Computed values

Within DD-PBE0 on HSE06 geometries, the Sc–C complex (ScAl–CN) in wurtzite aluminum nitride (charge 0, spin 1/2, about C3v symmetry, nucleus: N with 4 Al at 1.88 to 1.90 Å, 2.93 Å from the atom with the most spin, mean of 3 alike) is found to have a ¹⁴N Fermi contact hyperfine constant of 6.12 MHz, a dipolar hyperfine coupling T of ¹⁴N (A∥ = A_iso + 2T) of 2.48 MHz, a ¹⁴N nuclear quadrupole coupling constant of -0.10 MHz and a net unpaired spin inside the atomic Voronoi polyhedron of 0.044 electrons.